We ran mBEEF on Fe$_{3}$Ni$_{5}$ intermetallic in P4/mmm, tetragonal (at 6 GPa) and found that its N(E) within ~0.2 eV of E$_{F}$ is 0.579 states/eV per atom, its spin polarisation near the Fermi level is -54.49 % and its largest atomic spin magnetic moment is 2.875 Bohr magnetons.
We ran DFT-PBEsol on PtCu$_{3}$ intermetallic in Pm-3m, cubic (-2% biaxial strain in the (110) plane) and found that its N(E) within ~0.2 eV of E$_{F}$ is 0.465 states/eV per atom, its strain energy E$_{s}$ is 9.437 meV/atom and its average in-plane stress (σ$_{xx}$ + σ$_{yy}$)/2 (tensile > 0) is -6.357 GPa.
When NbAg$_{3}$ intermetallic in P4/nmm, tetragonal (-1.5% uniaxial strain along [001]) is calculated with M06-SX, the N(E) within ~0.2 eV of E$_{F}$ is 0.331 states/eV per atom.
When CoPd$_{2}$AuIn$_{2}$ intermetallic in P-4m2, tetragonal is calculated with DFT-PBEsol, the N(E) within ~0.2 eV of E$_{F}$ is 0.948 states/eV per atom, the spin polarisation near the Fermi level is -71.40 % and the largest atomic spin magnetic moment is 1.362 Bohr magnetons.
When NiIn$_{4}$Ag intermetallic in P4/mmm, tetragonal (+1.5% biaxial strain in the (001) plane) is calculated with r2SCAN-L, the N(E) within ~0.2 eV of E$_{F}$ is 0.415 states/eV per atom.
We ran vdW-DF-cx on Ca$_{3}$PdGa$_{3}$Ge$_{2}$ (calcium palladium gallium germanide) in P-62m, hexagonal and found that its N(E) within ~0.2 eV of E$_{F}$ is 0.316 states/eV per atom.
We ran optB86b-vdW on Sr$_{2}$Pd$_{3}$CuBi$_{4}$ intermetallic in P-4m2, tetragonal (-2.4% uniaxial strain along [100], other dimensions held) and found that its N(E) within ~0.2 eV of E$_{F}$ is 0.444 states/eV per atom.
We ran DFT-r2SCAN on TiWMn intermetallic in I4mm, tetragonal (+1% biaxial strain in the (110) plane) and found that its N(E) within ~0.2 eV of E$_{F}$ is 0.390 states/eV per atom, its average v$_{F}$ is 5.480 10⁵ m/s, its strain energy E$_{s}$ is 3.103 meV/atom and its average in-plane stress (σ$_{xx}$ + σ$_{yy}$)/2 (tensile > 0) is 3.627 GPa.
We ran DFT (LDA) on NpPt$_{2}$Ge$_{2}$ (neptunium platinum germanide) in I4/mmm, tetragonal (remark: not the ground state) and found that its N(E) within ~0.2 eV of E$_{F}$ is 2.344 states/eV per atom, its spin polarisation near the Fermi level is 62.30 % and its largest atomic spin magnetic moment is 3.514 Bohr magnetons.
When NbSn$_{2}$Se$_{6}$ (niobium tin selenide) in C2/m, monoclinic (at 1.5 GPa) is calculated with r2SCAN+D3(BJ), the N(E) within ~0.2 eV of E$_{F}$ is 0.202 states/eV per atom.
We ran DFT-PBEsol on SmLiO$_{2}$ (samarium lithium oxide) in R-3m, rhombohedral and found that its N(E) within ~0.2 eV of E$_{F}$ is 1.573 states/eV per atom, its average v$_{F}$ is 0.527 10⁵ m/s, its spin polarisation near the Fermi level is 100 % and its largest atomic spin magnetic moment is 5.014 Bohr magnetons.
We ran BLYP on Li in I4/mmm, tetragonal and found that its N(E) within ~0.2 eV of E$_{F}$ is 0.500 states/eV per atom, its average v$_{F}$ is 7.885 10⁵ m/s, its Voigt–Reuss–Hill shear modulus is 5.68 GPa, its E$_{Hill}$ is 14.98 GPa, its C11 is 26.27 GPa and its C12 is 2.90 GPa. Experimentally, Li (bcc, Im-3m) has a Young's modulus of 11.7 GPa. Experimentally, Li (phase not stated) has a shear modulus of 4.24 GPa (83 K).
We ran DFT-PBEsol on Ba$_{2}$Co$_{3}$O$_{5}$ (barium cobalt oxide) in Immm, orthorhombic and found that its N(E) within ~0.2 eV of E$_{F}$ is 0.651 states/eV per atom, its spin polarisation near the Fermi level is -51.05 % and its largest atomic spin magnetic moment is 2.161 Bohr magnetons.
We ran DFT-r2SCAN on MoAlO$_{2}$ (molybdenum aluminum oxide) in R-3m, rhombohedral (at 4 GPa) and found that its N(E) within ~0.2 eV of E$_{F}$ is 0.250 states/eV per atom and its average v$_{F}$ is 6.784 10⁵ m/s.
When Co4AgRu5 in P4/mmm (+2% uniaxial strain along [100]) is calculated with DFT-PBEsol, the N(E) within ~0.2 eV of E$_{F}$ is 1.238 states/eV per atom, the spin polarisation near the Fermi level is -10.82 %, the largest atomic spin magnetic moment is 0.938 Bohr magnetons, the strain energy E$_{s}$ is 4.642 meV/atom and the uniaxial stress σ (positive in tension) is 6.045 GPa.
When CaRuN$_{3}$ (calcium ruthenium nitride) in Cmcm, orthorhombic is calculated with DFT-r2SCAN, the N(E) within ~0.2 eV of E$_{F}$ is 0.432 states/eV per atom.
When Sr$_{2}$ZrTaO$_{6}$ (strontium zirconium tantalum oxide) in Fm-3m, cubic is calculated with vdW-DF3-opt2, the N(E) within ~0.2 eV of E$_{F}$ is 0.193 states/eV per atom.
When Co7Pb in I4/mmm is calculated with optB86b-vdW, the N(E) within ~0.2 eV of E$_{F}$ is 1.339 states/eV per atom, the spin polarisation near the Fermi level is -68.78 % and the largest atomic spin magnetic moment is 1.565 Bohr magnetons.
When HfMo$_{5}$ intermetallic in Cmmm, orthorhombic (on the lattice of VMo5) is calculated with DFT-HSE06, the N(E) within ~0.2 eV of E$_{F}$ is 0.342 states/eV per atom, the Voigt–Reuss–Hill shear modulus is 136.2 GPa, the E$_{Hill}$ is 358.6 GPa, the Voigt-Reuss-Hill Poisson ratio ν$_{VRH}$ is 0.317, the polycrystalline longitudinal elastic wave velocity v$_{l}$ is 6.466 km s⁻¹ and the polycrystalline transverse sound velocity is 3.348 km s⁻¹.
When MgCdCo2Ni2In2 in P-4m2 is calculated with DFT-PBEsol, the N(E) within ~0.2 eV of E$_{F}$ is 0.639 states/eV per atom, the spin polarisation near the Fermi level is 7.47 %, the largest atomic spin magnetic moment is 0.451 Bohr magnetons, the E$_{MAE}$ (easy axis > 0) is -0.006 meV/atom, the K$_{MCA}$ (> 0 for an easy axis) is -0.066 MJ/m³ and the orbital part of the moment on the most strongly magnetic element is 0.044 Bohr magnetons.
We ran vdW-DF on Ca4Ag3Ge in R-3m and found that its N(E) within ~0.2 eV of E$_{F}$ is 0.434 states/eV per atom.
We ran DFT-r2SCAN on ScPd2Cd in Fm-3m and found that its N(E) within ~0.2 eV of E$_{F}$ is 0.540 states/eV per atom and its average v$_{F}$ is 6.730 10⁵ m/s.
When VW$_{2}$ intermetallic in I4/mmm, tetragonal is calculated with DFT-PBEsol, the N(E) within ~0.2 eV of E$_{F}$ is 0.434 states/eV per atom and the average v$_{F}$ is 7.124 10⁵ m/s.
We ran LAK on Ni$_{3}$SbI$_{3}$ in Pm, monoclinic (on the lattice of Zn3SbI3) and found that its N(E) within ~0.2 eV of E$_{F}$ is 0.571 states/eV per atom, its spin polarisation near the Fermi level is -19.21 % and its largest atomic spin magnetic moment is 1.334 Bohr magnetons.